Q: What does PBEsol give for CsInO2 (cesium indium oxide) [No. 194]?
A: The lattice parameter a is 3.416 Å and the lattice constant c is 13.22 Å.

Q: What does LDA give for the Sn2CGe(11-20) surface [No. 156] (7.9 Å thick film)?
A: The electron affinity is 4.29 eV.